DFT results

| Formula | Space group | Case | measured | Method | Remark | Result |
|---|---|---|---|---|---|---|
| Gd₃GaO | Pm3̄m | -2.4% uniaxial strain along [001] | - | HSE12s | not the ground state | volume 21.7 Å^3/atom |
| BaAl₂SiSe₆ | P1 | +2.4% biaxial strain in the (010) plane | - | r²SCANh | - | calculated VBM–CBM gap 3.60 eV |
| FePbF₆ | R3̄ | on the lattice of FeSnF6 | - | PET-OMat-S (machine-learned potential) | - | lowest ω_opt(Γ) (< 0 if imaginary) 86.54 1/cm |
| chloromagnesite (magnesium chloride) | - | +5.4% shear strain between [1-100] and [11-20] | unstrained MgCl2 (R-3m): band gap = 9.2 eV | PBEsol+D3(BJ) | - | calculated minimum direct energy gap 5.425 eV |
| AgSeO₃ | P2₁/m | +1.5% biaxial strain in the (001) plane | - | r²SCAN+D4 | - | volume 12.5 Å^3/atom |
| GaBP₂ | R3m | +1.5% uniaxial strain along [1-100] | - | PBEsol+D3 | - | calculated minimum direct energy gap 1.215 eV |
| MgZn₃Se₂Te₂ | P3m1 | - | - | PET-MAD-S 1.6 (machine-learned potential) | - | elastic stiffness coefficient c44 17.57 GPa; Poisson's ratio (Hill) 0.300; polycrystalline longitudinal elastic wave velocity v_l 3.941 km s⁻¹; shear sound speed (polycrystalline) 2.105 km s⁻¹; Θ_D (elastic) 234.3 K |
| bismuth phosphate | Cmcm | - | - | r²SCAN+D3(BJ) | - | low-frequency dielectric constant 77.0 |
| ZrSn₃S₆Se₂ | R3̄m | on the lattice of TiSn3S6Se2 | - | evGW0@r²SCAN | - | calculated minimum direct energy gap 1.363 eV |
| Rb4Pt2S2TeSe | Cm | - | - | DFT (r2SCAN) | - | G_VRH 14.66 GPa; Young's modulus (Voigt–Reuss–Hill average) 38.13 GPa; Poisson's ratio (Hill) 0.300; polycrystalline longitudinal elastic wave velocity v_l 3.015 km s⁻¹; shear sound speed (polycrystalline) 1.611 km s⁻¹ |
| RbNaHgF₆ | P312 | - | - | SevenNet-0 (machine-learned potential) | without LO-TO splitting | ω_max(Γ) 333 1/cm |
| Rb₂AgInBr₄ | P2/m | - | - | DFT (r2SCAN) | - | hole effective mass (harmonic mean over directions) 1.491 m_0 |
| SrNiTeO6 | P312 | +1.2% biaxial strain in the (0001) plane | - | DFT (PBEsol) | without LO-TO splitting | ω_max(Γ) 668 1/cm |
| ordered Hf₀.₅Zr₀.₅Zn | P4mm | - | - | DFT (PBEsol) | without LO-TO splitting | ω_max(Γ) 190 1/cm |
| SnWS₄ | P2/m | - | - | LDA (VWN) | - | mean density of states in a window of roughly ±0.2 eV centred on E_F 0.269 states/eV per atom |
| ordered In₀.₅Al₀.₅Te | I4/mcm | - | - | AK13 | doubtful: the gap is so narrow that the bands may be inverted | m_e* 0.57 m_0 |
| K3NbO4 | I4/mmm | - | - | DFT (r2SCAN) | without LO-TO splitting | ω_max(Γ) 771 1/cm |
| Pb₃CdTe₄ | Pmmm | - | - | PET-OMAD-S (machine-learned potential) | - | lowest ω_opt(Γ) (< 0 if imaginary) -26.12 1/cm |
| TaNbAsP₃ | Cm | - | - | DFT (r2SCAN) | - | volume 16.6 Å^3/atom |
| Ta4Re | R-3m | - | - | MACE-MPA-0 (machine-learned potential) | - | G_VRH 86.82 GPa; Young's modulus (Voigt–Reuss–Hill average) 236.1 GPa; elastic stiffness coefficient c11 396.0 GPa; elastic stiffness coefficient c12 225.8 GPa; elastic stiffness coefficient c13 225.4 GPa; elastic stiffness coefficient c33 378.0 GPa |
| AgHg2InSe2S2 | Fmm2 | - | - | MACE-MPA-0+D3(BJ) (machine-learned potential) | - | shear sound speed (polycrystalline) 1.206 km s⁻¹; Θ_D (elastic) 135.7 K |
| KGaSi | P6₃/mmc | - | - | BEEF-vdW | without LO-TO splitting | ω_max(Γ) 358 1/cm |
| TaPt | Pmma | - | - | DFT (PBEsol) | - | volume 15.9 Å^3/atom |
| Ti₂IrGe₅ | C222 | - | - | hybrid DFT (HSE06) | - | calculated VBM–CBM gap 0.00 eV |
| Hf₂Ti₃NbN₆ | P3̄m1 | - | - | PET-MAD-S 1.6 (machine-learned potential) | - | elastic stiffness coefficient c44 182.2 GPa; Poisson's ratio (Hill) 0.264; polycrystalline longitudinal elastic wave velocity v_l 6.911 km s⁻¹; shear sound speed (polycrystalline) 3.916 km s⁻¹; Θ_D (elastic) 592.8 K |
| AuPt₂Zn | I4̄m2 | -2% biaxial strain in the (001) plane | - | DFT (r2SCAN) | - | out-of-plane strain ε_⊥ for the (001) orientation 3.070 % |
| Au₅Sn | C2/m | - | Au5Sn (ζ′, hcp, R32): formation enthalpy = -0.0601 eV/atom | PET-OMAD-S (machine-learned potential) | - | E_form -0.04 eV/atom |
| MnIn2 | P4/mmm | - | - | hybrid DFT (HSE06) | - | lowest ω_opt(Γ) (< 0 if imaginary) 42.30 1/cm |
| La₂C | P3̄m1 | on the lattice of Y2C | - | DFT (r2SCAN) | doubtful | bulk resistivity at room temperature 52.6 μΩ cm |
| SrPtCuZn | R3m | - | - | HISS+SOC | - | calculated VBM–CBM gap 0.00 eV |
| CdMg₃S₃Se | Pmm2 | - | - | hybrid DFT (HSE06) | - | calculated minimum direct energy gap 3.441 eV |
| Ca₃NP | P6₃/mmc | - | - | DFT-LDA | - | E_form -1.32 eV/atom |